monoclinic (P21/c) ZrO2 with N on 1.56% of the anion sites and F on 1.56% of the anion sites, stress-free, Zr32O62NF cell by r²SCAN+rVV10 → average bond length l$_{av}$ of N 2.127 Å